At the DFT-r2SCAN level, the iron aluminum silicide Fe5Al4Si [P4/mmm] shows a modulus of elasticity in shear of 100 GPa and a Young's modulus E of 249 GPa.
At the DFT-r2SCAN level, the rubidium silver zirconium sulfide RbAgZrS3 [P21/m] shows a calculated E_gap of 1.12 eV.
At the DFT-r2SCAN level, MgZnSi2As4 [I-4] shows a volume of 22.4 Å^3/atom.
At the r2SCAN+rVV10 level, the Ru-Ga compound RuGa3 [P42/mnm] shows an E_form of -0.38 eV/atom.
At the DFT-r2SCAN level, the (120) surface of Pt-In compound Pt5In2 [Cccm] shows a γ_surf of 1.30 J m⁻².
According to DD-r2SCANH with spin-orbit coupling, the barium phosphide Ba5P4 [Pnma] has a lowest direct band-to-band transition energy minus band gap in DD-r2SCANH of 0.17 eV.
At the DFT-r2SCAN level, the (001) surface of Ti-Nb-Ga compound Ti2NbGa [Cmcm] shows a work function of 4.29 eV.
According to r2SCAN+rVV10, the lithium barium arsenide Li4Ba3As4 [Immm] has a B_0 of 41 GPa.
At the DFT-r2SCAN level, V3CP [Cmcm] shows an E_form of -0.79 eV/atom.
At the r2SCAN+rVV10 level, the hafnium titanium nitride Hf2TiN [P63/mmc] shows a density ρ of 10.85 g/cm³, a cohesive energy E_c of 6.79 eV/atom and a N(E_F) of 0.772 per eV per atom.
At the DFT-r2SCAN level, MgSeO4 (magnesium selenate) [Cmcm] (non-spin-polarized) shows a density ρ of 3.83 g/cm³ and a cohesive energy E_c of 4.17 eV/atom.
At the derived from HSE06, and from the study of doping limits (r2SCAN+rVV10, against HSE06's band edges) level, InSiTe3 [P-31m] shows a width of the Fermi-level window between the doping limits of 1.43 eV.